Computed values

When a Zn atom (bonded to 4 O; 2.82 Å from the defect) at an O vacancy (charge 0; the missing O was bonded to 1 In, 1 Ga and 1 Zn; nearest metals Ga at 1.6 Å, In at 2.4 Å, Zn at 2.5 Å, Zn at 2.8 Å and In at 3.0 Å) in amorphous InGaZnO4 quenched at 270 K/ps is calculated with LAK on r2SCAN geometries (remark: such values missed their lab check; a learned potential made the glass; it may ionize in a larger cell), the ⁶⁷Zn quadrupole coupling constant (C_Q) is -22.6 MHz.